rev-vdW-DF2 predicts that an ordered monolayer of the carboxylic acid C5H10O2 (R-COOH → RCOO* + ½ H2, R = butyl) on clean Co(0001) (3.81 × 10¹⁴ molecules/cm², 1 per cell) (remark: not checked against measurements; uncertain by about 0.2 μB) has a change in the ferromagnetic slab's spin moment on coating of -0.1 μB per molecule.